First-principles data

Calculations on orthorhombic Ti3Mn (space group #71) (under 6 GPa) with r²SCAN yield a maximum distance from Ti to its first-shell neighbors of 3.011 Å and a relative volume change of -3.816 %.

With r2SCAN+D4, we obtain for tetragonal In4BiSb3 (space group #107) (under 2 GPa) a DOS within ~0.2 eV of EF of 0.263 states/eV per atom.

Calculations on tetragonal TaPtCoAl (space group #99) with r²SCAN yield a calculated VBM–CBM gap of 0.00 eV.

Calculations on hexagonal TaSi (space group #187) with r²SCAN yield an atomic volume of 15.9 Å^3/atom.